crystal & symmetry & theory & magnetization M [Bohr magnetons per atom] \\
\hline
BaIr2P2 & P3121 & r²SCAN & 0.0 \\